crystal & symmetry & case & theory & remark & electron band mass [m₀] \\
\hline
BaLi$_{2}$GeSSe$_{3}$ & P1 & - & LAK & - & 0.42 \\
ZnAl$_{4}$As$_{4}$S & R3m & -3.6% biaxial strain in the (0001) plane, other dimensions held & TASK & - & 0.32 \\
Ga2Al4P3Sb3 & P-4m2 & -3.6% biaxial strain in the (001) plane, other dimensions held & DFT-PBEsol & doubtful: the gap is so narrow that the bands may be inverted & 0.26 \\
HfTeHI & R3m & +4.5% shear strain between [1-100] and [0001] & HSE06+D3 & - & 0.48 \\
tantalum(IV) oxide & I4$_{1}$/a & +3% shear strain between [110] and [001] & DFT-PBEsol & - & 1.53 \\
Li$_{2}$YScTe$_{4}$ & P-1 & - & DFT-r2SCAN & - & 0.37 \\
Al$_{2}$Ga$_{3}$N$_{3}$As$_{2}$ & C2 & - & DFT-PBEsol & - & 0.12 \\
HfTiMo$_{2}$O$_{10}$ & P-1 & +2.4% uniaxial strain along [001] & DFT-HSE06 & - & 0.97 \\
PbCuSeF & P4/nmm & - & DFT-PBEsol & - & 0.28 \\
CaTiF$_{5}$ & Immm & - & DFT-r2SCAN & not the ground state; doubtful & 4.39 \\
CrGe$_{2}$F$_{6}$ & P-1 & - & LDA+U & - & 1.21 \\
davemaoite (monocalcium silicate) & Pm-3m & -4.5% uniaxial strain along [001], other dimensions held & DFT-PBEsol & - & 0.44 \\
CuAl2S3I & Cm & - & DFT-PBEsol & doubtful & 0.49 \\
GeTiO3 & P4mm & at 4 GPa & AM05 & doubtful & 1.07 \\
C$_{2}$H$_{6}$Zn & P2$_{1}$/c & - & HSE06+D3(BJ) & - & 0.60 \\
Zr2Sn2S5Se3 & P3m1 & - & r2SCAN+D3(BJ) & - & 0.56 \\
C$_{8}$H$_{12}$S$_{4}$ & P-1 & at 3 GPa & r2SCAN+D3(BJ) & - & 1.59 \\
antimonyl bromide & P4/nmm & - & rev-vdW-DF2 & - & 0.39 \\
Mg$_{2}$Ta$_{2}$O$_{7}$ & C2/m & -1.5% uniaxial strain along [100] & DFT-r2SCAN & - & 1.82 \\
α-aluminium trifluoride & R-3c & - & mBJ & - & 0.63 \\
PbMnZnF$_{6}$ & P312 & - & rSCAN & - & 0.61 \\
CuBSSe & Cc & - & TASK & - & 0.41 \\
SrCaCd$_{4}$Al$_{4}$N$_{8}$ & P1 & - & SOGGA11 & - & 0.26 \\
Al4SbAs3 & Amm2 & - & r2SCAN+D4 & doubtful & 0.30 \\
Y$_{2}$TaNbO$_{8}$ & P-1 & - & DFT-PBEsol & - & 2.93 \\
K2Te5 & C2/m & - & DFT-r2SCAN & - & 0.16 \\
calcium disulphide & Pa-3 & - & OFR2 & - & 1.50 \\
CaTe$_{2}$O$_{5}$ & C2/c & - & DFT (LDA) & - & 0.89 \\
C$_{30}$H$_{12}$S$_{4}$ & P-1 & - & HSE06+D3(BJ) & doubtful & 1.91 \\
InSiTe$_{3}$ & - & 2D slab, -3% biaxial strain in its plane & DFT-PBEsol & doubtful & 0.31 \\
CaAl$_{2}$ZrO$_{6}$ & P4/mmm & - & mBJ & - & 0.80 \\
MgCd$_{3}$Zn$_{2}$Se$_{6}$ & Cm & -1.5% biaxial strain in the (001) plane & AK13 & - & 0.23 \\